Computed values

formula	space group	theory	atomic volume [Å³ per atom]
SrMg2In6	Immm	MACE-MPA-0 (machine-learned potential)	28
tetragonal Ti$_2$Rh$_2$AsP	P$\bar{4}$m2	LDA	16
monoclinic Hf$_2$Ta$_3$WSn$_2$	Pm	PBEsol	19
monoclinic CaO$_2$	C2/c	HSE06	12
Ba3SrCa2O6	P-62m	SevenNet-0 (machine-learned potential)	18
triclinic Ba$_4$SiBr$_4$	P$\bar{1}$	PBEsol	42
PbCd2Sn2Te5	Cm	r²SCAN	31
tetragonal IrPtNi$_3$Al$_5$	P4mm	PBEsol	13
orthorhombic TiMoGe$_4$	Pmn2$_1$	r²SCAN	16
Ca6SeTe5	C2/m	HSE06	31
BaHOBr	Pnma	HSE06	22
tetragonal Hf$_2$FeCu	P4/mmm	PBEsol	16